First-principles data

formula & space group & system & functional & remark & result \\
\hline
rutile GeO₂ & P4₂/mnm & Au-for-Ge substitution, charge 0, spin 1/2, about C2h symmetry, nucleus: O with 2 Ge at 1.86 Å and 1 Au at 1.98 Å, 1.98 Å from the atom with the most spin, mean of 2 alike & DD-PBE0 on HSE06 geometries & - & isotropic ¹⁷O hyperfine coupling a -41.4 MHz; axial ¹⁷O hyperfine coupling b (A∥ = a + 2b) -7.71 MHz; quadrupole coupling eQVzz/h of ¹⁷O 9.77 MHz; net spin on the atom (in its Voronoi cell) 0.043 electrons \\
S_C with additional H in the near-interface region of SiO₂/4H-SiC(112̄0) & - & 2.2 Å into the 4H-SiC from interface 1 & HISS & one site in one model; includes a wider rearrangement of the stack; not checked against measurements & binding energy (positive if bound) relative to a free H atom (Fermi level at the VBM of 4H-SiC) 3.31 eV \\